Computed values

| compound | space group | method | bulk modulus [GPa] | expt. |
|---|---|---|---|---|
| Al7BN8 | Cm | r2SCAN | 221 | - |
| cubic Mg₃NiO₄ | Pm3̄m | r2SCAN+U+rVV10 | 178 | - |
| monoclinic Ca₄Fe₉O₁₇ | C2 | r2SCAN | 153 | - |
| Mn3WO6 | R-3 | r2SCAN+U+rVV10 | 140 | - |
| orthorhombic SrAl₂S₄ | Fddd | r2SCAN | 44 | - |
| Y3NTe3 | P21/c | r2SCAN+rVV10 | 55 | - |
| Sr3Ni4Zn4 | I-43m | r2SCAN | 68 | - |
| monoclinic NiVO₄ | C2/m | r2SCAN+U | 130 | - |
| CrVO4-type VPO4 | Cmcm | r2SCAN+U | 119 | - |
| trigonal NaSrYH₆ | P3 | r2SCAN | 41 | - |
| orthorhombic AgTe₅ | Cmcm | r2SCAN+rVV10 | 52 | - |
| BaMg2Cl6 | P-31m | r2SCAN | 33 | - |
| cubic FeRh₇ | Fm3̄m | r2SCAN | 265 | - |
| orthorhombic La₃Al₂Ge₂ | Immm | r2SCAN | 66 | - |
| trigonal Y₂ZrN₃ | P3̄m1 | r2SCAN | 200 | - |
| monoclinic (C₆H₁₆O₂N₂)(HI₂O₆)(IO₃) | P2₁ | r2SCAN+rVV10 | 26 | - |
| Sn3Se3S | P21/m | r2SCAN | 26 | - |
| pyrite-type ZnSe2 | Pa-3 | r2SCAN+rVV10 | 70 | - |
| NiO(OH) | Cm | r2SCAN+U+rVV10 | 115 | - |
| monoclinic Ti₅S₂ | C2/c | r2SCAN | 144 | - |
| orthorhombic Ca₄NiZn₃ | Pmm2 | r2SCAN | 37 | - |
| MgGa2SnN4 | I-42m | r2SCAN | 163 | - |
| C15 CaNi₂ | Fd3̄m | r2SCAN | 101 | - |
| RbTlGeS3 | C2/m | r2SCAN+rVV10 | 20 | - |
| orthorhombic V₃C₂ | Immm | r2SCAN | 225 | - |
| cubic MgAgBi | F4̄3m | r2SCAN+rVV10 | 61 | - |
| tetragonal Be₂GeSiN₄ | I4̄ | r2SCAN | 223 | - |
| Rb2CaF4 | I4/mmm | r2SCAN+rVV10 | 44 | - |
| orthorhombic CsCaI₃ | Pnma | r2SCAN | 12 | - |
| orthorhombic Mg₁₁Mn₂O₁₃ | Immm | r2SCAN+U | 165 | - |
| Ni15Cu4Ga | P4/mmm | r2SCAN | 205 | - |
| rock-salt YSb | - | r2SCAN | 64 | bulk modulus 58 GPa |